DFT results

- CoPtCu2 (110) in P4mm, 3.8 Å thick film: EAM (force field) γ_surf 2.18 J/m^2
- Ta3Cr in Fm-3m: PET-OMat-S (machine-learned potential) volume per atom 16.6 Å³ per atom
- monoclinic HfO2 in P21/c, (100) surface, 15.1 Å film: PBEsol EA 3.63 eV [expt.: HfO2 (phase not stated): electron affinity 2.7 eV]
- MgSnSi2O6 (001) in C2/c, 5.1 Å thick film: r²SCAN valence band maximum below the vacuum level 7.06 eV
- CaTeO4 in Pbcn, S-for-O substitution (next to 2 Te), 1-in-32 replacement: DD-r2SCANH calculated largest spacing between adjacent energy levels near the Fermi level 5.430 eV, calculated E_gap (HOMO-LUMO) 5.430 eV
- In2Al4P5Sb in Cm: r²SCAN cell length a 13.35 Å, b lattice parameter 4.031 Å, unit cell dimension c 11.45 Å
- Sr3Au4Al2 in C2/m: optB88-vdW D(E) averaged from about 0.4 eV below to about 0.4 eV above E_F 0.551 states/eV per atom
- NiIrCu12 in P-1: r2SCAN+rVV10 D(E) averaged from about 0.4 eV below to about 0.4 eV above E_F 0.514 states/eV per atom, mixing energy relative to NiCu6 and IrCu6 in the C2/m structure -2.700 meV per atom
- BeHg2PbS4 in P-42m: MACE-MPA-0 (machine-learned potential) (remark: doubtful: the cell and its end members may not have kept one structure) mixing energy relative to BeHg3S4 and BePb3S4 in the P-43m structure 29.00 meV per atom
- Co2NiGa3 in P4/mmm, Cu-for-Co substitution, 1-in-8 replacement: r²SCAN cell length a 2.792 Å, unit cell dimension c 9.065 Å, mean dopant–neighbour distance over the 14 closest atoms 2.666 Å, lattice volume change on a per-atom basis 1.000 %
- CoPt2Cu4 in Immm: r²SCAN net spin moment 0.30 μB/atom
- W4MoS7Se3 in Cm, neutral native W interstitial, 30-site supercell, all Δμ = 0 relative to the elemental phases: rVV10 E_form 4.28 eV
- orthorhombic CuGeO3, P-for-O substitution (3-fold site), 1-in-24 replacement: HSEsol (remark: not the ground state) highest spin magnetic moment among all atomic sites 0.752 μB
- W2Mo13 (110) in P-1, 8.4 Å thick film: r2SCAN+SOC (remark: doubtful: a label or description may not fit the structure that was computed) D(E) averaged from about 0.2 eV below to about 0.2 eV above E_F 0.789 states/eV per atom
- MoReS3Se in Pmm2, Ga-for-Re substitution (next to 4 S and 2 Se), 1-in-4 replacement: rVV10 substitutional energy 1.21 eV
- Co7Ga in Fm-3m, Pb substituting for Ga, 1 in 4: MS-PBEl D(E) averaged from about 0.4 eV below to about 0.4 eV above E_F 0.712 states/eV per atom, spin polarisation near the Fermi level -41.22 %, cell spin magnetic moment 44.17 μB, highest spin magnetic moment among all atomic sites 1.635 μB